First-principles data

Within DFT-PBEsol, Ga substituting for Ge (Ga(Ge)) in Sc2V2Ge2N in #139 (1 in every 10 substituted) is found to have a density of states N(E) averaged over approximately EF ± 0.4 eV of 0.735 states/eV per atom. Within HISS, the (010) ordered Sn0.5Ge0.5Te surface in #8 (film thickness 8.6 Å) (remark: doubtful: it includes the strain energy of another functional's geometry) is found to have a surface energy γ of 0.2 J/m^2. Within PBEsol+DMFT, Ca substituting for Mg (site 1 of 2) in Mg2WMoO6 in R3 (1 in 8) is found to have a largest persistent d-electron local moment in the paramagnet of 2.474 μ_B and a largest unscreened (instantaneous) d-shell local moment of 2.737 μ_B. A neutral Ge-on-Rh antisite defect (Ge(Rh)) (5-fold site) in Rh5Ge7 in #107 (cell size N_atoms = 36) was studied in DFT-PBEsol, where its density of states N(E) averaged over approximately EF ± 0.4 eV equals 0.356 states/eV per atom. Within DFT (r2SCAN), Li3MoO3F3 in #146 is found to have an a of 5.041 Å and a c-axis lattice parameter of 13.87 Å. Co4PtNi8 in C2/m was studied in DFT-PBEsol, where its density of states N(E) averaged over approximately EF ± 0.4 eV equals 1.270 states/eV per atom, its spin polarization near the Fermi level equals -63.40 % and its max. atomic spin moment ms equals 1.752 μ_B. Within r2SCAN+D3(BJ)-ATM, NbMoS2Se2 in Cm is found to have a mean atomic volume of 20 Å³ per atom. Within PET-OMAD-S (machine-learned potential), a neutral Rh-on-Zn antisite defect (Rh(Zn)) in RhZnSn in #216 (24-atom simulation cell, with respect to the elemental phases) is found to have an E_f of 0.6 eV. Sr2Ag3InGa4 in P-4m2 was studied in hybrid DFT (HSE06), where its density of states N(E) averaged over approximately EF ± 0.4 eV equals 0.404 states/eV per atom. Within PET-OMAD-S (machine-learned potential), a neutral Cu-on-Au antisite defect (Cu(Au)) (next to 8 Au and 2 Cu) in SrAu11Cu in #2 (26-atom simulation cell, with respect to the elemental phases) is found to have an E_f of 0.0 eV. Within DFT (r2SCAN), the neutral Sn vacancy (V(Sn)) (site 2 of 2) in Zn3Al2Sn3N8 in #81 (cell size N_atoms = 32) is found to have an average nearest-neighbor outward relaxation at the defect site of 0.181 Å and a max. displacement of host atoms of 0.196 Å. Sr2AsBr in #141 was studied in DFT-PBEsol, where its elastic stiffness c44 equals 15.25 GPa, its highest Γ-point phonon frequency of the simulation cell equals 168.9 cm-1, its Poisson's ratio (Hill) equals 0.232, its longitudinal wave velocity of the polycrystalline aggregate equals 3.707 km/s, its vt (polycrystal) equals 2.190 km/s and its elastic Debye temperature θD equals 228.6 K. CsZnInP2 in #12 was studied in DFT-PBEsol, where its calculated Eg (direct) equals 0.966 eV. Within HSEsol, Ti4CuGa5 in #83 is found to have a calculated bandgap of 0.0 eV. the (100) ZrS2 surface in #11 (film thickness 4.8 Å) was studied in MACE-MPA-0 (machine-learned potential), where its surface energy γ equals 0.1 J/m^2. Hf4Cu4Ge2Si2BiSb3 in #42 was studied in LDA+SOC (remark: doubtful: it includes the strain energy of another functional's geometry), where its Hf2Cu2GeSiSb2–Hf2Cu2GeSiBi2 mixing energy (P-4m2 endmembers as reference) equals 2.009 meV per atom. the (110) Sc4GeTe4 surface in #12 (film thickness 11.3 Å) was studied in hybrid DFT (HSE06), where its ionization energy equals 4.9 eV. Within DFT (LDA), the (110) Fe4PtNi surface in #47 (film thickness 6.2 Å) is found to have a density of states N(E) averaged over approximately EF ± 0.2 eV of 1.248 states/eV per atom, a spin polarization near the Fermi level of -72.71 % and a max. atomic spin moment ms of 2.868 μ_B. the (100) ScSnTe surface in #129 (film thickness 10.1 Å) was studied in MGGAC, where its density of states N(E) averaged over approximately EF ± 0.2 eV equals 0.532 states/eV per atom. Within DFT (r2SCAN), the (010) baddeleyite-type ScOF surface (film thickness 5.1 Å) is found to have an ionization energy of 4.0 eV. Within DFT (r2SCAN), H substituting for O (H(O)) (site 1 of 3) in Mg5ZnO6 in #155 (1 in every 24 substituted) is found to have an a of 6.063 Å, a c-axis lattice parameter of 12.67 Å, an average bond length at the dopant site (5 nearest neighbors) of 2.174 Å and a relative variation of the volume per atom of 1.460 %. Within DFT-PBEsol, the (10-10) Ag3ZnAl6 surface in #164 (film thickness 7.6 Å) is found to have a workfunction of 4.2 eV. Within DFT (r2SCAN), Ca substituting for Y (8-fold site) in Y5Ge3 in P63/mcm (1 in 20) is found to have a ΔE_sub of 0.3 eV. Within PET-MAD-S 1.6 (machine-learned potential), ordered ZnS0.6Se0.4 in #5 is found to have a mean atomic volume of 21 Å³ per atom. YSi in Cmcm was studied in DFT-PBEsol, where its formation energy per atom equals -0.9 eV per atom. Within r2SCAN+D3(BJ)+SOC, UReB3 in #194 is found to have a density of states N(E) averaged over approximately EF ± 0.4 eV of 0.669 states/eV per atom. Within PET-OMAD-S (machine-learned potential), the (100) Hf2In4Ga surface in #127 (film thickness 5.0 Å) is found to have a surface energy γ of 1.2 J/m^2. Within PET-OMAD-S (machine-learned potential), the (100) Mg2Ru2P surface in #127 (film thickness 6.0 Å) is found to have a surface energy γ of 2.0 J/m^2. the (100) ordered Cd0.5Zn0.5S surface in #33 (film thickness 10.2 Å) was studied in WC (remark: doubtful: it includes the strain energy of another functional's geometry), where its surface energy γ equals 0.5 J/m^2. Ni2C in #140 was studied in SCAN, where its calculated bandgap equals 0.0 eV. Cd substituting for In in InGa2N3 in Pmn21 (1 in 4) was studied in RS-DDH, where its calculated energy of the lowest unoccupied state relative to the highest occupied state equals 0.000 eV. Within BLYP+D3(BJ), Cu substituting for Ag (Cu(Ag)) in K2AuAgO4 in #6 (1 in every 4 substituted) is found to have a calculated widest gap in the density of states around EF of 0.672 eV and a calculated energy of the lowest unoccupied state relative to the highest occupied state of 0.672 eV.